* TiAlN<sub>2</sub> (I4<sub>1</sub>/amd), Fe diffusion by exchange with a vacancy, alloy with ordered site occupancy, diffusing atom at a N lattice site, forming a pair with a missing N atom: optB86b-vdW on r2SCAN geometries (remark: the same calculation in r2SCAN missed its lab check; a lower path may be missing; diffusion in real samples may be far faster) activation energy of diffusion with equilibrium vacancies, referenced to N<sub>2</sub> 6.22 eV